DFT results

Task: estimate the rVV10 result for ordered Ba₀.₅Sr₀.₅Tl₂O₂ (#10).
Answer: lowest q = 0 optical phonon frequency ν_opt (minus sign if imaginary) 33.59 cm⁻¹

Task: estimate the PBEsol result for Pd₂Pt₂Ba₂Sb₃ (#119).
Answer: mean density of states in a window of roughly ±0.2 eV centred on E_F 0.417 states/eV per atom, Voigt–Reuss–Hill shear modulus 29.77 GPa, E_Hill 80.06 GPa, C11 122.5 GPa, C12 53.10 GPa and C13 72.11 GPa